Calculations on Au on Ga's site at the Ga core of the Frank partial of vacancy type in GaAs [F-43m, No. 216] (partial with b = 1/3⟨111⟩ bounding a (111) stacking fault, ξ ∥ ⟨110⟩, lowest-energy core of those found, 1 defect per 16.0 Å of line length) with DFT (r2SCAN) yield a distance from Au to its nearest atom (at the core, charge 0) of 2.42 Å, a Löwdin charge of Au (at the core, charge 0) of 0.56 e, a distance of its best site from the core's centre (charge 0) of 0.8 Å and an excess Voronoi volume of its best site in the clean core (charge 0) of 9.4 %.
With DFT (r2SCAN), we obtain for amorphous HfSiO4 with one added Au atom (for q = +2, averaged over cells with only the lowest-energy site of each counted) (remark: this method missed its lab check; a learned potential made the glass) a distance from Au to its nearest atom of 2.09 Å.
With DFT (r2SCAN), we obtain for interstitial Au at the Lomer edge dislocation in Si [Fd-3m, No. 227] (Burgers vector 1/2⟨110⟩, line along ⟨110⟩, glide plane (001), core structure: 5/7 ring, one defect per 15.4 Å of line) (remark: the crystal between the cell's cores is strongly sheared) a distance from Au to its nearest atom (at the core, charge 0) of 2.51 Å, a Löwdin charge of Au (at the core, charge 0) of 0.63 e, a Hirshfeld moment of Au (at the core, charge 0) of 0.07 μB, a distance of its best site from the core's centre (charge 0) of 2.5 Å and an excess Voronoi volume of its best site in the clean core (charge 0) of 12.8 %.